Computed values

H-covered Si(110), those unreacted Si-H bonds that were held in place (9 per cell) around the step H* + H* → H2(g) (at two bonded surface atoms (Ge-H and Ge-H)), 1.3 nm² cell
functional: finite-field PBEsol
remark: not checked against measurements; each bond is taken as a local mode
ΣI_IR of their stretches (before the step, E ∥ surface normal): 68 km/mol